Simulation summary

Ti(C2H4)F3 adsorbed on the Al-terminated Al3Ti(110) surface by rev-vdW-DF2 => minimum Ti-Ti bond length between adsorbate and surface 2.65 Å, shortest Ti–Al bond length between adsorbate and surface 2.73 Å, shortest C–Al bond length between adsorbate and surface 2.07 Å, shortest F–Al bond length between adsorbate and surface 1.85 Å, length of the Ti–C bond in the adsorbed state 2.33 Å, length of the C–C bond in the adsorbed state 1.53 Å